First-principles data

formula  symmetry  system  functional  remark  result
the reaction CH2CC* → CHCC* + H* on Rh(211)  -  -  rev-vdW-DF2  not checked against measurements  reaction energy at infinite separation of the adsorbed species 0.30 eV
gas-phase dissociative ionization e⁻ + SnHEt2 → SnHEt⁺ + C2H5 + 2 e⁻  -  -  r²SCAN-D4//ωB97X-D3(BJ)  not checked against measurements  thermochemical threshold E<sub>th</sub>(0 K) 9.20 eV
HCl* → Cl* + H* on Si-terminated CoSi<sub>2</sub>(111)  -  -  harmonic transition-state theory on rev-vdW-DF2  this method missed its lab check on barriers  log10 k<sub>f</sub>(200 °C) in s⁻¹ 10.7; log10 k<sub>f</sub>(300 °C) in s⁻¹ 10.9; log10 k<sub>f</sub>(400 °C) in s⁻¹ 11.1; log10 of the reverse rate coefficient in s⁻¹ per surface site at 300 °C, for unit coverages of the reacting species 3.0; log10 of the reactive sticking coefficient at 300 °C -1.3
the gas-phase abstraction Al(C2H5)3 + CH3 → Al(C2H4)(C2H5)2 + CH4  -  -  transition-state theory with Eckart tunneling on ωB97M-V//ωB97X-D3(BJ)  -  log10 P<sub>rxn</sub> (per collision, T = 100 °C, high-pressure limit) -9.2; log10 P<sub>rxn</sub> (per collision, T = 200 °C, high-pressure limit) -8.3; log10 P<sub>rxn</sub> (per collision, T = 300 °C, high-pressure limit) -7.5; log10 P<sub>rxn</sub> (per collision, T = 400 °C, high-pressure limit) -7.0
Pca2_1 HfO<sub>2</sub>:(Y,Si) with 6.25% Y and 3.12% Si on the cation sublattice and 1.56% charge-compensating V_O on the O sublattice  -  stress-free, one quasi-random Hf29Y2SiO63 cell, uniform polarization reversal with the polar and spacer layers swapping roles  r²SCAN+rVV10  this method missed its lab check; includes an atom's hop to another site; another path to the same state is lower; real films switch at far lower fields  intrinsic coercive field from the maximum slope of the switching path, forward 17.2 MV/cm; E<sub>c</sub> (intrinsic, max. path slope, backward) 12.3 MV/cm
N–B bond cleavage on electron attachment to gas-phase BN giving B⁻ and neutral N  -  parent molecule: boron mononitride  ωB97M-V//ωB97X-D3(BJ)  not checked against measurements  thermochemical threshold E<sub>th</sub>(0 K) 4.24 eV
gaseous GeH(NH2)  -  name: amidohydridogermanium  binary-encounter-Bethe (BEB) theory on Hartree-Fock orbitals with an ωB97M-V threshold  not checked against measurements  electron-impact total ionization cross section (TICS) at 70 eV 6.74 Å²; electron-impact total ionization cross section (TICS) at 100 eV 6.32 Å²; electron-impact total ionization cross section (TICS) at 200 eV 4.77 Å²; electron-impact total ionization cross section (TICS) at 500 eV 2.70 Å²; electron-impact total ionization cross section (TICS) at 1000 eV 1.61 Å²
amorphous Si2N2O with 1.7 NH2, 3.4 OH and 3.4 NH per nm²  -  etch step (*NH)2(*O)SiF + HF(g) → (*NH)2SiF2 + *OH (HF breaking the Si-O back bond), at the Si that starts bonded to F at 1.59, O at 1.64, N at 1.69 and N at 1.71 Å, whose 1.64 Å bond breaks, 1.18 nm² cell  r²SCAN+rVV10  not checked against measurements; its edge-sharing tetrahedra may be unusually reactive; one patch of a glass that a learned potential made; one site of one small amorphous model; the surface is metastable, as it has a lower form  E(product) − E(separated reactants) -0.76 eV
amorphous SiO<sub>2</sub> with 4.1 OH/nm²  -  reaction [C6H5O3P]H* + MoCl5 → [C6H5O3P]MoCl4* + HCl at a full inhibitor layer of phenylphosphonic acid (bound by PhPO3H2 + OH* → PC6H6O3* + H2O; 3.4 per nm²), 1.45 nm² cell, gas at 10 Pa  transition-state theory on optB88-vdW//r²SCAN+rVV10  not checked against measurements; a chelated product may be lower; from a constrained structure, not a true saddle; one patch of a glass that a learned potential made; the products lie above the transition state; the slab has a lower form; with estimated vibrations  common logarithm of the net per-site reaction rate in s⁻¹ at 250 °C, competition from other reactions ignored -3.1; common logarithm of the net per-site reaction rate in s⁻¹ at 400 °C, competition from other reactions ignored -2.1; common logarithm of the net per-site reaction rate in s⁻¹ at 550 °C, competition from other reactions ignored -1.4
H/Si(001)-(2×1)  -  band of the bend of H bonded to Ge and Si (the higher in wavenumber of 2 such; one mode per cell) at the reacting site after the step H* + H* → H2(g) (with both atoms from the first of two neighbouring top atoms that aren't dimerised (SiH-H and GeH-H); each site atom also has an outer H), 2.4 nm² cell  rev-vdW-DF2  not checked against measurements; the product may have lower forms  IR intensity per cell with the field normal to the surface 0.0 km/mol
isolated N adatom on Ru(0001)  -  -  GGA-PBEsol  not checked against measurements  adsorption energy relative to the free atom (negative = bound) -6.823 eV
gas-phase reaction Se(NiPr2)2 → SeH(NiPr2) + iPrN=CMe2  -  -  transition-state theory on r²SCAN-D4//PBE0-D3(BJ)  not checked against measurements  log10 of the high-pressure-limit rate constant in s⁻¹ at 200 °C -0.8; log10 of the high-pressure-limit rate constant in s⁻¹ at 300 °C 1.7; log10 of the high-pressure-limit rate constant in s⁻¹ at 400 °C 3.4
splitting of chemisorbed AlH<sub>2</sub>Cl into adsorbed AlHCl and a hydrogen adatom on Al-terminated Al<sub>3</sub>Ti(110)  -  -  harmonic transition-state theory on optB88-vdW//rev-vdW-DF2  the same calculation in rev-vdW-DF2 missed its lab check on barriers  log10 k<sub>f</sub>(200 °C) in s⁻¹ 9.4; log10 k<sub>f</sub>(300 °C) in s⁻¹ 10.1; log10 k<sub>f</sub>(400 °C) in s⁻¹ 10.7; log10 of the reverse rate coefficient in s⁻¹ per surface site at 300 °C, for unit coverages of the reacting species 10.5; log10 of the reactive sticking coefficient at 300 °C 0.0
GaN  P63mc  ordered alloy with Al on 1 of 8 Ga sites, wurtzite structure, neutral Ga7AlN8 cell of symmetry P3m1, in shear on (10-10) along [-12-10], other stresses relaxed  HSE06 on r²SCAN geometries  on a coarse k-mesh that may miss the band edges  E<sub>LUMO</sub> − E<sub>HOMO</sub> at the r²SCAN σ<sub>max</sub> (0 in case of carrier doping by the impurity) 2.58 eV
indium gallium oxide (amorphous, 2 In per 1 Ga)  -  Ga atom (bonded to 5 O at 1.93 to 2.00 Å), defect-free, quenched sample 2  HSE06 on r²SCAN geometries  such values missed their lab check; a learned potential made the glass  ⁷¹Ga C_Q 15.8 MHz
hydroxylated anatase TiO<sub>2</sub>(001) slab with 4.7 terminally bound OH per nm² of surface  -  surface Ti atom (bonded to 5 O, and to O of the adsorbate; 1.5 Å below the adsorbate-free surface's top heavy atom) beside the adsorbed product of the step O-H* + MoO2Cl2 → O-MoO2Cl* + HCl, coverage 0.78 per nm²  HSE06 ΔSCF on r²SCAN+rVV10 geometries  its lab check passed, but had no case like this; the real surface's full reconstruction is left out; the product may have lower forms; less sure for a transition metal in a compound  Ti 2p3/2 core-level shift with respect to the substrate line -0.19 eV
WF<sub>4</sub>⁺ → WF<sub>3</sub>⁺ + F (gas phase)  -  -  ωB97M-V//ωB97X-D3(BJ)  not checked against measurements; a ground state's spin is unsure; spin-contaminated  0 K dissociation energy 4.82 eV
Si–Si bond rupture in aqueous medium with HF as the etching species (silicon represented by the cluster SiH<sub>2</sub>(OH)–SiF<sub>3</sub>)  -  3 further explicit waters, etchant at 1 mol/L, associative path  r²SCAN-D4/SMD//B3LYP-D4  this method missed its lab check  overall free-energy barrier ΔG‡ (25 °C, largest climb from the reactants or any earlier minimum, even an off-pathway one) 45.2 kJ/mol; common logarithm of the transition-state theory (TST) rate per bond per second in 1 molar etchant at 25 °C 4.9
gas-phase reaction AlMe2(OiPr) → AlMe(OiPr) + Me  -  -  a collision-limit estimate on ωB97M(2)//PBE0-D3(BJ)  not checked against measurements  log10 of an upper bound on the high-pressure rate constant in s⁻¹ at 200 °C -20.7; log10 of an upper bound on the high-pressure rate constant in s⁻¹ at 300 °C -13.9; log10 of an upper bound on the high-pressure rate constant in s⁻¹ at 400 °C -9.1
aqueous acid–base equilibrium [Cu(C<sub>2</sub>HO<sub>4</sub>)(H<sub>2</sub>O)<sub>2</sub>] ⇌ [Cu(C<sub>2</sub>O<sub>4</sub>)(H<sub>2</sub>O)]⁻ + H⁺ + H<sub>2</sub>O  -  ligand, in any protonation state: oxalate  ωB97M-V/SMD//B3LYP-D4 with 12 explicit outer waters plus a DLPNO-CCSD(T) correction found without them  the same calculation in ωB97M-V/SMD missed its lab check; the method's mean absolute error on like measurements is 1.9 log units  acid ionization constant (pK_a) at 25 °C 1.9
gas-phase negative ion formation via e⁻ + InH<sub>3</sub>(OH<sub>2</sub>) → InH<sub>2</sub>(OH<sub>2</sub>) + H⁻  -  -  CCSD(T)//ωB97X-D3(BJ)  not checked against measurements  thermochemical threshold E<sub>th</sub>(0 K) 2.40 eV
amorphous Al<sub>2</sub>O<sub>3</sub> with 7.2 OH/nm²  -  butylphosphonic acid adsorbed, 1.11 nm² cell  ωB97M-V//r²SCAN+rVV10  not checked against measurements; one patch of a glass that a learned potential made; the slab has a lower form  molecular ΔE<sub>ads</sub> (negative for binding) -2.54 eV
gas-phase reaction Se(CF3)2 → Se(CF3) + CF3  -  -  ωB97M(2)//PBE0-D3(BJ)  -  bond dissociation energy at 298 K (as an enthalpy) 267.5 kJ/mol
clean W(100) surface  -  one impact of a neutral 8 eV He atom, incident along the normal, on a line that passes 0.42 Å from W at the top and 1.76 Å from W 1.5 Å below the top, slab at 0 K, depths below the host's highest atom, negative above it  r²SCAN molecular dynamics  one trajectory, not a mean  change in potential energy ΔU at t = 0.7 fs 0.02 eV; change in potential energy ΔU at t = 4 fs 0.10 eV; change in potential energy ΔU at t = 7.3 fs 0.25 eV; change in potential energy ΔU at t = 10.7 fs 1.47 eV; change in potential energy ΔU at t = 13.7 fs 7.34 eV; change in potential energy ΔU at t = 16.4 fs 2.83 eV
SrAg<sub>2</sub>  Imma, no. 74  r2SCAN structure, axes a < b < c  r²SCAN with spin–orbit coupling + Boltzmann transport with a constant mean free path  the same calculation in r2SCAN missed its lab check  weak-field ordinary Hall coefficient at 295 K with the magnetic field along the a axis -4.78 ×10⁻¹⁰ m³/C; ordinary R<sub>H</sub> at 295 K (H ∥ b, low-field limit, negative if electron-like) -3.21 ×10⁻¹⁰ m³/C; low-field ordinary Hall coefficient R<sub>H</sub> at 295 K for B ∥ c -2.37 ×10⁻¹⁰ m³/C; orientationally averaged weak-field ordinary Hall coefficient at 295 K -3.45 ×10⁻¹⁰ m³/C
NiSi  Pnma, no. 62  Mg<sub>Ni</sub> defect  GGA-PBEsol  not checked against measurements  E<sub>f</sub> − E<sub>f</sub>,min for Mg sites, Ni-rich limit bounded by zero native defect formation energy 3.47 eV; E<sub>f</sub> − E<sub>f</sub>,min for Mg sites, Si-rich limit bounded by zero native defect formation energy 0.00 eV; relative formation energy of Mg (most stable site = 0) at chemical potentials midway between the two limits 1.40 eV
indium gallium oxide (amorphous, 1 In per 2 Ga)  -  O atom (bonded to 3 Ga at 1.83 to 2.02 Å), defect-free, quenched sample 1  r²SCAN  such values missed their lab check; a learned potential made the glass  NQCC C_Q for ¹⁷O 5.18 MHz; asymmetry parameter η of the electric field gradient tensor 0.35
amorphous In-Ga-Zn oxide (In:Ga:Zn = 5:1:6)  -  In atom (bonded to 6 O; to 5 O without the defect; 2.75 Å from the defect) at interstitial H (charge -1; as a hydroxyl; nearest metals Zn at 2.4 Å, Zn at 2.5 Å, Zn at 2.5 Å, Ga at 2.7 Å and In at 2.8 Å)  r²SCAN  such values missed their lab check, which had only other elements; a learned potential made the glass; it may ionize in a larger cell; metals trap two of the electrons, and in HSE06 such forms are almost never as stable as charge +1; includes a lasting rearrangement of the glass  ¹¹⁵In quadrupolar coupling constant C_Q -149 MHz; asymmetry parameter η of the electric field gradient tensor 0.10
gas-phase DEA channel TeBr(NH<sub>2</sub>) + e⁻ → TeBr⁻ + NH<sub>2</sub>  -  -  CCSD(T)//ωB97X-D3(BJ)  not checked against measurements  thermochemical threshold E<sub>th</sub>(0 K) -0.06 eV
gaseous Co(EtCp)  -  name: (ethylcyclopentadienyl)cobalt  ωB97M-V//ωB97X-D3(BJ)  -  Co 4s character of the excess-electron orbital in the relaxed anion 72 %; excess-electron MO fraction outside the free atoms' occupied AO shells (optimized anion) 24 %; r<sub>rms</sub> (added-electron orbital, anion at its optimized geometry) 2.4 Å
CdTe  F-43m, no. 216  30° Shockley partial dislocation, Burgers vector 1/6⟨112⟩, line along ⟨110⟩, glide plane (111), core structure: shuffle set, without the glide set's core column, dipole array with cores 21 Å apart  dielectric-dependent r²SCAN hybrid on r²SCAN geometries  not checked against measurements; the cell has little or no gap, so it may not be converged  average line energy of the Cd- and Te-terminated dislocation cores, sum of core, elastic strain and fault terms 0.473 eV/Å
Ge–Si bond oxidation in Ge(OH)<sub>3</sub>-SiH<sub>3</sub> (SiGe cluster model) by aqueous H<sub>2</sub>O<sub>2</sub>  -  3 further explicit waters, etchant at 1 mol/L, multistep oxidation  LC-ωPBE-D3(BJ)/SMD//B3LYP-D4  this method missed its lab check; ωB97M-V's barriers for Ge and SiGe are far above those from measured etch rates  Gibbs energy of activation at 25 °C taken as the largest increase from the reactants or any preceding minimum 118.6 kJ/mol; common logarithm of the transition-state theory (TST) rate per bond per second in 1 molar etchant at 25 °C -8.0